1. ZnInGaTe4 (space group I-4): r²SCAN and r²SCAN+rVV10 (remark: signs depend on the cell's orientation) ions' part of the Pockels coefficient (r63) -0.88 pm/V, ions' part of the Pockels coefficient (r41) 0.07 pm/V, ions' part of the Pockels coefficient (r51) 0.24 pm/V, ions' part of the Pockels coefficient (r13) 0.02 pm/V
2. LuAlO₃ (space group R3̄c): DFT (r2SCAN) (remark: has imaginary modes; without LO-TO splitting) highest zone-center phonon 781 cm-1